Computed values

Formula; System; Method; Remark; log10[uptake rate on Cu(111) / uptake rate on La2O3] at 150 °C; log10[uptake rate on Cu(111) / uptake rate on La2O3] at 250 °C; log10[uptake rate on Cu(111) / uptake rate on La2O3] at 350 °C
bare Cu(111) versus hydroxylated hexagonal La2O3(0001), with 10.0 OH per nm²; initial uptake of (cyclopentadienyl)tris(dimethylamido)hafnium with no inhibitor, precursor partial pressure 10 Pa; transition-state theory on optB88-vdW//r2SCAN+rVV10 (no better than guessing on published processes); "r2SCAN+rVV10 missed its lab check on sticking probabilities; first steps on ideal surfaces, not a film's selectivity; the slab has a lower form; this approach missed its lab check on selectivity; uptake on Cu(111) may be too high"; -0.1; -0.7; -0.7